Compound; Symmetry; System; Theory; Remark; Result
MgZn2-type Os2Zr; -; Hf-for-Zr substitution (Hf_{Zr}), 1 in 12; rev-vdW-DF2; doubtful: it includes the strain energy of another functional's geometry; energy of substitution -0.1 eV
ordered Ga0.5Al0.5N; Cm, no. 8; (0 1 0)-oriented surface, 4.8 Å film; PBE; -; "mean nearest-neighbor separation 1.855 angstrom; z_max − z_min of the slab's atomic positions 3.264 angstrom; shortest interatomic distance d_min 1.801 angstrom"